Calculated properties

Mg2Ag3In3 (space group #187), neutral silver on the magnesium site (Ag_Mg) (site 2 of 2), 24-atom simulation cell, with respect to the elemental phases by MACE-MPA-0 (machine-learned potential) => formation energy 0.38 eV
ThTiB4 (space group #65), neutral vacancy on the thorium sublattice (V_Th), 24-atom simulation cell, with respect to the elemental phases by GGA-PBEsol => formation energy 6.16 eV
Ca4PBiO (space group #107), neutral vacancy on the phosphorus sublattice (V_P), 35-atom simulation cell, with respect to the elemental phases by vdW-DF-cx (remark: doubtful: it includes the strain energy of another functional's geometry) => formation energy 4.59 eV
InAl2N3 (space group #156), neutral vacancy on the aluminum sublattice (V_Al) (site 4 of 4), 48-atom simulation cell, with respect to the elemental phases by AM05 (remark: doubtful: it includes the strain energy of another functional's geometry) => formation energy 8.05 eV
Ti4InAlC2 (space group P-6m2), neutral C vacancy, 32-atom cell, from the pure elements by PET-OMat-S (machine-learned potential) => formation energy 3.09 eV
ordered CaTe0.75Se0.25 (space group #221), neutral vacancy on the calcium sublattice (V_Ca) (next to 6 Te), 32-atom simulation cell, with respect to the elemental phases by revPBE (remark: doubtful: it includes the strain energy of another functional's geometry) => formation energy 5.03 eV
Pb3Ge2Si (space group P3m1), neutral Pb vacancy (next to 4 Ge), 24-atom cell, from the pure elements by PET-OMAD-S (machine-learned potential) => formation energy 0.73 eV
In6P3As2Sb (space group #115), neutral antimony on the arsenic site (Sb_As), 24-atom simulation cell, with respect to the elemental phases by PET-OMAD-S (machine-learned potential) => formation energy 0.45 eV
HfVH4 (space group R-3m), neutral V vacancy, 24-atom cell, from the pure elements by MACE-MPA-0 (machine-learned potential) => formation energy 0.87 eV
nickel cobalt sulfide (space group #141), neutral nickel on the sulfur site (Ni_S), 28-atom simulation cell, with respect to the elemental phases by GGA-PBEsol => formation energy 3.34 eV
BiSb3Te6 (space group #8), neutral vacancy on the tellurium sublattice (V_Te) (next to 2 Bi), 30-atom simulation cell, with respect to the elemental phases by SCAN (remark: doubtful: it includes the strain energy of another functional's geometry) => formation energy 0.99 eV
Ge3Si3N8 (space group P-6), neutral N vacancy (next to 3 Ge), 28-atom cell, from the pure elements by GGA-PBE => formation energy 2.62 eV
ordered MoS1.5Te0.5 (space group #156), neutral vacancy on the sulfur sublattice (V_S) (site 2 of 3), 24-atom simulation cell, with respect to the elemental phases by GGA-PBEsol (remark: doubtful: it includes the strain energy of another functional's geometry) => formation energy 3.41 eV
CoNiSi4 (space group #123), neutral vacancy on the nickel sublattice (V_Ni), 24-atom simulation cell, with respect to the elemental phases by SCAN (remark: doubtful: it includes the strain energy of another functional's geometry) => formation energy 2.87 eV
CoAgCu2 (space group #25), neutral cobalt on the copper site (Co_Cu) (site 1 of 2), 32-atom simulation cell, with respect to the elemental phases by GGA-PBEsol => formation energy 0.27 eV
Ga2Al2GeO8 (space group #12), neutral oxygen self-interstitial (O_i), 39-atom simulation cell, with respect to the elemental phases by r²SCAN => formation energy 2.65 eV
CuAlSnO4 (space group #74), neutral tin on the aluminum site (Sn_Al), 28-atom simulation cell, with respect to the elemental phases by SevenNet-l3i5 (machine-learned potential) (remark: doubtful: it relaxed to a cell whose proportions differ from the given one's by over 8%) => formation energy 4.26 eV
Si2CGe (space group #156), neutral vacancy on the carbon sublattice (V_C) (site 1 of 2), 32-atom simulation cell, with respect to the elemental phases by GGA-PBEsol => formation energy 1.07 eV
Si2GeSn (space group P3m1), neutral Si vacancy (next to 1 Si and 3 Sn), 36-atom cell, from the pure elements by RPBE => formation energy 1.26 eV
In2GaP2Sb (space group #156), neutral vacancy on the phosphorus sublattice (V_P) (site 4 of 4), 36-atom simulation cell, with respect to the elemental phases by GGA-PBEsol => formation energy 2.28 eV
W3Ge2Si4 (space group #42), neutral vacancy on the tungsten sublattice (V_W) (next to 2 Ge and 8 Si), 27-atom simulation cell, with respect to the elemental phases by GGA-PBEsol (remark: doubtful: it includes the strain energy of another functional's geometry) => formation energy 3.01 eV
Au5Sb (space group #155), neutral vacancy on the gold sublattice (V_Au) (next to 10 Au and 2 Sb), Au-rich environment, 24 atoms per supercell by GGA-PBEsol => formation energy 0.36 eV
SiS2-type beryllium bromide, neutral beryllium self-interstitial (Be_i), Be-rich environment, 30 atoms per supercell by PBE+D3(BJ) => formation energy 2.63 eV
YSc2In2N5 (space group #166), neutral indium on the scandium site (In_Sc), 30-atom simulation cell, with respect to the elemental phases by PET-OMat-S+D3(BJ) (machine-learned potential) => formation energy 4.53 eV
TiNiGe (space group #62), neutral titanium on the germanium site (Ti_Ge), 24-atom simulation cell, with respect to the elemental phases by MACE-MPA-0 (machine-learned potential) => formation energy 2.44 eV
VTaNbC3 (space group #156), neutral vacancy on the niobium sublattice (v_Nb), 24-atom simulation cell, with respect to the elemental phases by WC (remark: doubtful: it includes the strain energy of another functional's geometry) => formation energy 4.94 eV
In5GaP4As2 (space group #1), neutral phosphorus self-interstitial (P_i), 24-atom simulation cell, with respect to the elemental phases by GGA-PBEsol => formation energy 2.56 eV
GeTe (space group Cm), neutral Te vacancy, under -1.6% of biaxial strain in the (10-10) plane, 32-atom cell, Ge-rich by GGA-PBEsol => formation energy 1.95 eV
2H-tungsten diselenide, neutral copper at an interstitial site (Cu_i), Se-rich environment, 24 atoms per supercell by GGA-PBEsol (remark: doubtful: it includes the strain energy of another functional's geometry) => formation energy 1.97 eV
Li2IrReO6 (space group #146), neutral iridium on the lithium site (Ir_Li) (site 1 of 2), 40-atom simulation cell, with respect to the elemental phases by SevenNet-l3i5 (machine-learned potential) => formation energy 4.58 eV
HfNbN2 (space group #164), neutral vacancy on the niobium sublattice (V_Nb), 32-atom simulation cell, with respect to the elemental phases by vdW-DF2 (remark: doubtful: it includes the strain energy of another functional's geometry) => formation energy 0.78 eV
TiO2 (space group Fd-3m), neutral Ti vacancy, 24-atom cell, O-rich by MACE-MPA-0 (machine-learned potential) => formation energy 6.71 eV